Simulation summary

Formula  Case  Functional  Average distance between the defect N atom and 2 neighboring Al atoms [Å]
sapphire (alumina)  nitrogen-zirconium pair (NO–ZrAl), charge state -1, C1 symmetry  PBEsol at r2SCAN's lattice  1.836